- YRhNpO6 [P-31c]: r2SCAN+U absolute local spin moment on Np including SOC 1.02 μB
- LiAg3Ir2O6 [C2/m]: HSE06 theoretical minimum direct band gap 0.90 eV
- C6H5Cl2NO [P21/c]: r2SCAN+rVV10 energy above the convex hull 239 meV per atom, E_coh per atom 4.81 eV per atom, mass per unit volume 1.71 g/cm³
- GaPuF6 [R-3m]: r2SCAN shifted to the HSE06 gap refractive index for 589 nm light polarised normal to the c axis 1.41, refractive index n in the crystallographic c direction at λ = 589 nm 1.42
- hexagonal C1 Ga1 Mo1 V1 [#187]: r2SCAN formation energy from the elements -0.37 eV per atom
- orthorhombic C1 Sc3 Zn1 [#74]: r2SCAN Fermi-level DOS projected onto Sc 3d orbitals (per eV per Sc atom) 1.10, Fermi-level DOS projected onto Zn 3d orbitals (per eV per Zn atom) 0.014, Fermi-level DOS projected onto C 2p orbitals (per eV per C atom) 0.14
- orthorhombic Al2 Pt1 Zn1 [#63]: r2SCAN (remark: metallic, and in good metals electrons carry most of the heat) bulk-to-shear modulus ratio 2.21, speed of sound (longitudinal) 4.49 km s⁻¹, transverse elastic wave velocity vt 2.38 km s⁻¹, average sound speed v_avg 2.66 km s⁻¹, T_Debye 317 K, minimum lattice thermal conductivity κ_min 0.83 W/(m K)
- cubic Ba1 Sn4 Sr1 [#216], 119Sn Mössbauer spectrum: r2SCAN Sn Mössbauer isomer shift with respect to CaSnO₃ or SnO₂ 2.45 mm/s, nuclear quadrupole splitting of Sn -0.86 mm/s, Vzz(Sn) 10.3 ×10²¹ V/m², (Vxx − Vyy)/Vzz at the Sn site 0.00